First-principles data

| Compound | Case | Functional | Result |
|---|---|---|---|
| α-Ti2Se | - | r2SCAN+rVV10 | ratio of the second-greatest to the greatest of the three principal plasma energies 0.69; share of sunlight that a flat surface absorbs 44 %; transmittance of daylight through a film 10 nm thick 23 %; plasmonic quality −ε1/ε2 at 633 nm 0.00; reflectance at 633 nm 54 %; contrast of the reflectance between polarisations at 633 nm 3 points |
| half-Heusler ZrPtSn | gap: own, wavelength: 2000, thickness: 500 | r2SCAN with independent particles and HSEsol's gap | spread of the onset of absorption between polarisations 0.00 eV; absorption coefficient at 2000 nm 0.00 per μm; limiting solar efficiency of a film 500 nm thick 10.2 %; electronic permittivity by independent particles 14.61 |